| Compound | Symmetry | System | Functional | Vacuum work function [eV] |
|---|---|---|---|---|
| ScYAsTe(11-20) surface | #160 | d_slab = 8.0 Å | r2SCAN+D3(BJ)-ATM | 3.43 |
| Mg2FeGa3 intermetallic | #194 | (10-10) face, d_slab = 13.5 Å | PBEsol | 3.78 |